Computed values

According to r2SCAN meta-GGA, a dilute Bi solute in Nb2C (P-3m1) has a ΔH_sol(Bi on Nb site) of 3.86 eV, a ΔH_sol(Bi on Nb site) at saturation of 3.86 eV, a volume change per Bi atom substituting for Nb of 6.1 Å^3 and a binding energy between a vacancy and substitutional bismuth on the niobium site of 2.01 eV.